When ordered Hf₀.₅Zr₀.₅N [R3̄m] is calculated with GGA-PBEsol, the shear modulus is 164 GPa and the E-modulus is 411 GPa.
We ran r²SCAN on Na₂Cu₅Si₄O₁₄ [P1̄] and found that its calculated energy gap is 1.64 eV.